Task: estimate the binary-encounter-Bethe (BEB) theory on Hartree-Fock orbitals with an ωB97M-V threshold result for gaseous GaCl3(AsH3) (name: (arsine)trichlorogallium) (remark: this method missed its lab check).
Answer: σ_max (total electron-impact ionization) 16.3 Å²

Task: estimate the r2SCAN+rVV10 result for wurtzite GaN with Zn on 16.7% of the cation sites and Hf on 16.7% of the cation sites ((0001) film at 0% biaxial strain, one quasi-random Ga32Zn8Hf8N48 cell, lowest unconstrained path found for polarization reversal in 48 formula units) (remark: not checked against measurements).
Answer: polarization reversal barrier 96.6 meV per formula unit

Task: estimate the TASK result for an H interstitial near the interface of pseudomorphic In0.5Ga0.5As with InP(001) (3.4 Å into the InP from interface 1, bonded to 1 P at charge +1, bonded to 1 In at charge -1) (remark: one site in one model; one charge is only metastable; its depth differs with its charge; the same calculation in HSE06 missed its lab check).
Answer: (+1/0) charge transition level above the VBM of In0.5Ga0.5As 1.11 eV

Q: What does DD-PBE0 on HSE06 geometries give for the F–Ge complex (F_{i}–Ge_{Ga}) in GaN (gallium(III) nitride) (charge +1, spin 1/2, about C1 symmetry, nucleus: Ga with 4 N at 1.95 to 1.97 Å, 2.65 Å from the atom with the most spin) (remark: this charge is never the stable one; the isotropic part lacks core polarization)?
A: The Fermi contact term for ⁶⁹Ga is -31.0 MHz and the ⁶⁹Ga anisotropic hyperfine parameter b (A∥ = a + 2b) is 0.88 MHz.

Q: What does r2SCAN+rVV10 give for iPrOH adsorbed on Si(100)-(2×1), with one F on each dimer atom (coverage 0.85 per nm², intact)?
A: The deformation energy of the substrate is 0.07 eV, the adsorbate contribution to the deformation energy is 0.03 eV, the interaction energy of the deformed adsorbate and surface is -0.77 eV and the E_ads,nl (nonlocal dispersion part of the adsorption energy) is -0.24 eV.

Q: What does DD-PBE0 on HSE06 geometries give for the vacancy–S complex (v_{B}–S_{N}) in c-boron nitride (charge +1, spin 1/2, about Cs symmetry) (remark: may be spin-contaminated)?
A: The total boron spin population is 0.03 electrons, the total nitrogen spin population is 0.92 electrons and the total sulfur spin population is 0.05 electrons.

Task: estimate the RPBE//rev-vdW-DF2 result for CoCl2_ad on the CoAl(110) facet terminated by both Al and Co and already bearing H adatoms at an areal density of 6.6 nm⁻² (0.91 nm² cell) (remark: the same calculation in rev-vdW-DF2 missed its lab check on clean surfaces).
Answer: adsorption energy ΔE_ads (exothermic negative) -1.64 eV

Q: What does r2SCAN ΔSCF on r2SCAN+rVV10 geometries give for a C atom (in C14H17Ru; bonded to H and 2 C, and to Ru of the surface) of reacted Ru(EtCp)2 (split into C14H17Ru (on Al and Ru) and H (on Ru)) on pristine RuAl(110) (coverage 1.00 per nm²) (remark: not checked against measurements; other products may be lower)?
A: The core-level C 1s binding-energy shift (relative to C bonded to H, 2 C and Ru in gaseous Ru(EtCp)2, the higher in binding energy of 2 such, after adding the adsorbate-free surface's work function) is -1.34 eV, the initial-state part of the C 1s shift (relative to C bonded to H, 2 C and Ru in gaseous Ru(EtCp)2, the higher in binding energy of 2 such, after adding the adsorbate-free surface's work function) is 1.17 eV and the final-state (screening) part of the C 1s shift (relative to C bonded to H, 2 C and Ru in gaseous Ru(EtCp)2, the higher in binding energy of 2 such, after adding the adsorbate-free surface's work function) is -2.51 eV.

Task: estimate the PBEsol on rescaled r2SCAN geometries result for Cl bound to the Mo vacancy in Mo3Si (trimolybdenum silicide) (Pm-3n) (remark: not checked against measurements).
Answer: common logarithm of the vacancy content per matrix atom that puts half of the Cl in Cl–vacancy complexes at 100 °C -80.8, common logarithm of the vacancy content per matrix atom that puts half of the Cl in Cl–vacancy complexes at 400 °C -45.0 and common logarithm of the vacancy content per matrix atom that puts half of the Cl in Cl–vacancy complexes at 800 °C -28.4

Task: estimate the ωB97X-D3(BJ) result for the homogeneous gas reaction in which RuOF4 and SiH2Cl2 swap ligands to yield RuOClF3 and SiH2ClF.
Answer: molar entropy of the transition structure for elementary step 2 of 2 on the singlet PES relative to the separated reactants (298 K, 1 bar) -171.7 J/(mol K) and zero-point correction to the barrier measured from the separated reactants for step 2 of 2 on the singlet pathway 2.4 kJ mol⁻¹

Task: estimate the r2SCAN on r2SCAN+rVV10 geometries result for a free-standing 9-cation-layer film of hexagonal P-3m1 La2O3 with (11-20) faces (indexed on a 3.9 × 3.9 × 6.1 Å cell, bare) (remark: not checked against measurements).
Answer: E_surf (mean of both faces) 1.13 J/m², film energy relative to the bulk hexagonal (P-3m1) phase 323.0 meV per cation and size of the vacuum-level shift from one face to the other 0.00 eV

Q: What does ωB97M-V/C-PCM//B3LYP-D4 give for the Si(OH)2-O Si-O bond of the ring Si(OH)2O(SiH2O) (a strained SiO2 cluster model) cleaved by HF with H3PO4 in water (3 further explicit waters, etchant at 1 mol/L, its parts already together, associative path) (remark: this method missed its lab check; the change with temperature is unreliable)?
A: The log10(k_Eyring/s⁻¹) per bond at 80 °C with 1 mol/L pre-associated etchant is 7.9 and the log10(k_Eyring/s⁻¹) per bond at 160 °C with 1 mol/L pre-associated etchant is 7.0.

Q: What does rev-vdW-DF2 give for the cyclo-CH2CH2CHCHCH2CHCHCH adsorption structure on Ir(100)?
A: The total net Bader charge summed over the adsorbate atoms is -0.11 e, the ΔΦ upon adsorption (1 adsorbate per 1.19 nm²) is -1.12 eV and the largest harmonic frequency of the adsorbed species is 2991 1/cm.

Q: What does PBEsol ΔSCF on r2SCAN+rVV10 geometries give for a Br atom (in Br2Ti; bonded to Ti; one of 2 alike) of the adsorbed product of the step O-H* + O-TiBr3* → (O)2TiBr2* + HBr (earlier: TiBr4 binds at O-H and loses Br as HBr) on non-crystalline SiO2 carrying 4.1 OH per nm² of surface (coverage 0.69 per nm²) (remark: not checked against measurements; one small patch, and a learned potential made the glass; the surface is metastable, as it has a lower form; the product may have lower forms)?
A: The Br 3d5/2 binding energy minus that of Br bonded to Ti in gaseous TiBr4 is -0.89 eV.

Q: What does HISS give for Ag on In's site in bixbyite In2O3 (Ia-3) (on the In site with 6 O neighbours at a mean 2.19 Å, net spin 1 μB at charge +1 and 0 μB at charge 0, in a metastable form at charge +1)?
A: The configuration coordinate displacement ΔQ for the +1/0 transition is 2.75 amu^½ Å and the max. atomic displacement, +1/0 is 0.15 Å.

Task: estimate the r2SCAN+rVV10 result for SiHMe3 adsorbed on bare bixbyite Y2O3(111) (coverage 0.52 per nm², intact) (remark: at best metastable, as a reacted form is lower in r2SCAN+rVV10).
Answer: deformation energy of the substrate 0.05 eV, adsorbate contribution to the deformation energy 0.06 eV, interaction energy of the deformed adsorbate and surface -1.02 eV and E_ads,nl (nonlocal dispersion part of the adsorption energy) -0.36 eV